Simulation summary

optB86b-vdW predicts that In₂AlGaP₂Sb₂ in Cm (remark: doubtful: it includes the strain energy of another functional's geometry) has an energy of mixing from InAlPSb and InGaPSb in the Cm structure of -6.548 meV/atom.